{"formula": "α-Al2O3", "case": "Zr–C complex (Zr_{Al}–C_{O}), charge -1, atom: Al with 1 C at 1.86 Å and 5 O at 1.88 to 2.06 Å, 1.9 Å from the defect", "xc": "r²SCAN", "Bader charge of Al (ground state) [e]": 2.46, "change in the Bader charge of Al (from the perfect crystal) [e]": -0.05}
{"formula": "monoclinic HfO2", "case": "Li–Al complex (Li_{i}–Al_{Hf}), charge 0, atom: Al with 5 O at 1.82 to 2.01 Å and 1 Li at 2.37 Å, part of the defect", "xc": "r²SCAN", "Bader charge of Al (ground state) [e]": 2.50}
{"formula": "clean (111) surface of aluminum", "case": "surface Al atom (bonded to H and 9 Al; level with the adsorbate-free surface's top heavy atom) beside the adsorbed product of the step OMe* → H2C=O* + H* (earlier: OMe is adsorbed alone), adsorption density 0.91 nm⁻²", "xc": "r2SCAN on r2SCAN+rVV10 geometries", "remark": "the product may have lower forms", "Bader charge of Al (ground state) [e]": 0.41, "Bader charge of Al (with the core hole, counting its charge) [e]": -1.04}
{"formula": "bare C54-TiSi2(001)", "case": "Al atom (in CH3AlCl2; bonded to C and 2 Cl, and to 2 Si and 2 Ti of the surface) of reacted AlMeCl2 (inserted into a surface bond), coverage 0.64 per nm²", "xc": "r2SCAN on r2SCAN+rVV10 geometries", "remark": "the thin slab distorts; the surface is metastable, as it has a lower form; other products may be lower", "Bader charge of Al (ground state) [e]": 2.08, "Bader charge of Al (with the core hole, counting its charge) [e]": 1.23, "adsorbate's gain of Bader electrons with the core hole (which overstates the charge transfer)": 1.53}
{"formula": "AlN (0001) face with adsorbed fluorine (F/top-layer Al atomic ratio = 0.75)", "case": "surface Al atom (bonded to 3 N and F; 1.8 Å below the adsorbate-free surface's top heavy atom; one of 2 alike) beside reacted HBr (split into Br (on Al) and H (on F)), adsorption density 1.00 nm⁻²", "xc": "r2SCAN on r2SCAN+rVV10 geometries", "remark": "the slab has an unscreened polarization field; other products may be lower", "Bader charge of Al (ground state) [e]": 2.42, "Bader charge of Al (with the core hole, counting its charge) [e]": 2.66, "range of the initial-state Al 2p3/2 shifts over the like atoms (highest less lowest) [eV]": 0.07}
{"formula": "clean (110) surface of tungsten", "case": "Al atom (in AlCl2; bonded to 2 Cl, and to 4 W of the surface) of the adsorbed product of the step AlCl3 → AlCl2* + Cl*, adsorption density 0.88 nm⁻²", "xc": "r2SCAN on r2SCAN+rVV10 geometries", "remark": "the product may have lower forms", "Bader charge of Al (ground state) [e]": 1.76, "Bader charge of Al (with the core hole, counting its charge) [e]": 0.82, "adsorbate's gain of Bader electrons with the core hole (which overstates the charge transfer)": 1.75}